Simulation summary

(001)-oriented Ni7SnP2 surface (I4/mmm)
functional: r2SCAN
r2SCAN-calculated carbon adsorption energy ΔE_C: 1.52 eV
r2SCAN-calculated oxygen adsorption energy ΔE_O: 0.01 eV
r²SCAN adsorption energy difference ΔE_C* − ΔE_O*: 1.50 eV

(101)-oriented MnP-type molybdenum monoarsenide surface
functional: r2SCAN
r2SCAN-calculated carbon adsorption energy ΔE_C: 2.71 eV
r2SCAN-calculated oxygen adsorption energy ΔE_O: -0.53 eV
r²SCAN adsorption energy difference ΔE_C* − ΔE_O*: 3.25 eV

(111)-oriented Ti2Sn3 surface (Cmce)
functional: r2SCAN
r2SCAN-calculated carbon adsorption energy ΔE_C: 1.52 eV

(110)-oriented B2 CoBe surface, slab: large
functional: r2SCAN
r2SCAN-calculated carbon adsorption energy ΔE_C: 1.38 eV

(111)-oriented CaRh2B2 surface (Fddd), slab: large
functional: r2SCAN
r2SCAN-calculated carbon adsorption energy ΔE_C: 2.62 eV
r2SCAN-calculated oxygen adsorption energy ΔE_O: -2.13 eV
r²SCAN adsorption energy difference ΔE_C* − ΔE_O*: 4.744 eV

(010)-oriented RbPd4S2 surface (Cmmm)
functional: r2SCAN
r2SCAN-calculated carbon adsorption energy ΔE_C: 2.893 eV
r²SCAN adsorption energy of CH3: 1.37 eV
atomic carbon adsorption energy minus CH3 adsorption energy from the r²SCAN meta-GGA: 1.53 eV

UNi4Cu (F-43m), (110) surface
functional: r2SCAN
r2SCAN-calculated carbon adsorption energy ΔE_C: 1.85 eV
r2SCAN-calculated oxygen adsorption energy ΔE_O: -1.55 eV
r²SCAN adsorption energy difference ΔE_C* − ΔE_O*: 3.405 eV

Sr3Ni4Ge4 (Immm)
functional: r2SCAN
r2SCAN-calculated carbon adsorption energy ΔE_C: 2.583 eV
atomic carbon adsorption energy minus CH3 adsorption energy from the r²SCAN meta-GGA: 2.49 eV

TaW4Mo4 (I4/mmm)
functional: r2SCAN
remark: +0.73 eV on another face
r2SCAN-calculated carbon adsorption energy ΔE_C: 1.10 eV

(111)-oriented L12-ordered CoNi3 surface
functional: r2SCAN
r2SCAN-calculated carbon adsorption energy ΔE_C: 2.461 eV
r²SCAN adsorption energy of CH3: 0.38 eV
atomic carbon adsorption energy minus CH3 adsorption energy from the r²SCAN meta-GGA: 2.08 eV

(10-11)-oriented Mo3S4 surface (R-3), slab: large
functional: r2SCAN
r2SCAN-calculated carbon adsorption energy ΔE_C: 3.93 eV
r2SCAN-calculated oxygen adsorption energy ΔE_O: 0.35 eV
r²SCAN adsorption energy difference ΔE_C* − ΔE_O*: 3.579 eV

(11-2)-oriented Co3Ni7 surface (C2/m)
functional: r2SCAN
r2SCAN-calculated carbon adsorption energy ΔE_C: 2.503 eV
r²SCAN adsorption energy of CH3: 0.32 eV
atomic carbon adsorption energy minus CH3 adsorption energy from the r²SCAN meta-GGA: 2.18 eV

NdPdAs (P63/mmc), (10-10) surface, slab: large
functional: r2SCAN
r2SCAN-calculated carbon adsorption energy ΔE_C: 3.202 eV

Mn2CoAl (F-43m), (110) surface
functional: r2SCAN
r2SCAN-calculated carbon adsorption energy ΔE_C: 1.853 eV
r²SCAN adsorption energy of CH3: 0.22 eV
atomic carbon adsorption energy minus CH3 adsorption energy from the r²SCAN meta-GGA: 1.63 eV

(001)-oriented MgCoNi surface (Amm2)
functional: r2SCAN
r2SCAN-calculated carbon adsorption energy ΔE_C: 1.837 eV
r²SCAN adsorption energy of CH3: 0.20 eV
atomic carbon adsorption energy minus CH3 adsorption energy from the r²SCAN meta-GGA: 1.63 eV

Tb3Ni4As4 (Immm)
functional: r2SCAN
r2SCAN-calculated carbon adsorption energy ΔE_C: 2.655 eV
atomic carbon adsorption energy minus CH3 adsorption energy from the r²SCAN meta-GGA: 2.40 eV

(110)-oriented half-Heusler MnCoSb surface, slab: large
functional: r2SCAN
r2SCAN-calculated carbon adsorption energy ΔE_C: 2.624 eV

(001)-oriented Li3Pd2Ga surface (I4_1/amd)
functional: r2SCAN
r2SCAN-calculated carbon adsorption energy ΔE_C: 3.285 eV
r²SCAN adsorption energy of CH3: 0.72 eV
atomic carbon adsorption energy minus CH3 adsorption energy from the r²SCAN meta-GGA: 2.56 eV

LiRh2Sb (Fm-3m), (110) surface
functional: r2SCAN
r2SCAN-calculated carbon adsorption energy ΔE_C: 1.818 eV
r²SCAN adsorption energy of CH3: 0.47 eV
atomic carbon adsorption energy minus CH3 adsorption energy from the r²SCAN meta-GGA: 1.35 eV

Co4In3Sn (R-3m), (11-20) surface
functional: r2SCAN
r2SCAN-calculated carbon adsorption energy ΔE_C: 2.389 eV
r²SCAN adsorption energy of CH3: 1.01 eV
atomic carbon adsorption energy minus CH3 adsorption energy from the r²SCAN meta-GGA: 1.38 eV

(10-12)-oriented SrPdAs surface (P6_3/mmc)
functional: r2SCAN
r2SCAN-calculated carbon adsorption energy ΔE_C: 3.17 eV
r²SCAN adsorption energy of CH3: 0.56 eV
atomic carbon adsorption energy minus CH3 adsorption energy from the r²SCAN meta-GGA: 2.61 eV

(2-1-10)-oriented Co4Ga3Ge surface (R-3m), slab: large
functional: r2SCAN
r2SCAN-calculated carbon adsorption energy ΔE_C: 3.114 eV

(01-18)-oriented Co4Al3Sn surface (R-3m)
functional: r2SCAN
r2SCAN-calculated carbon adsorption energy ΔE_C: 2.078 eV
r²SCAN adsorption energy of CH3: 0.55 eV
atomic carbon adsorption energy minus CH3 adsorption energy from the r²SCAN meta-GGA: 1.52 eV

(10-10)-oriented LuCo2 surface (P6_3/mmc)
functional: r2SCAN
r2SCAN-calculated carbon adsorption energy ΔE_C: 1.354 eV
r²SCAN adsorption energy of CH3: -0.04 eV
atomic carbon adsorption energy minus CH3 adsorption energy from the r²SCAN meta-GGA: 1.39 eV

(114)-oriented Pd12AgBi3 surface (P4/mmm)
functional: r2SCAN
r2SCAN-calculated carbon adsorption energy ΔE_C: 2.035 eV
r²SCAN adsorption energy of CH3: 0.77 eV
atomic carbon adsorption energy minus CH3 adsorption energy from the r²SCAN meta-GGA: 1.26 eV

(110)-oriented Fe5Ni2 surface (I4/mmm), slab: large
functional: r2SCAN
r2SCAN-calculated carbon adsorption energy ΔE_C: 1.53 eV
r2SCAN-calculated oxygen adsorption energy ΔE_O: -1.17 eV
r²SCAN adsorption energy difference ΔE_C* − ΔE_O*: 2.70 eV

B2 CoAl (Pm-3m), (110) surface, slab: large
functional: r2SCAN
r2SCAN-calculated carbon adsorption energy ΔE_C: 2.00 eV
r2SCAN-calculated oxygen adsorption energy ΔE_O: -0.87 eV
r²SCAN adsorption energy difference ΔE_C* − ΔE_O*: 2.866 eV

NbMo2 (Fmmm)
functional: r2SCAN
remark: +1.36 eV and +0.70 eV on other faces
r2SCAN-calculated carbon adsorption energy ΔE_C: 1.12 eV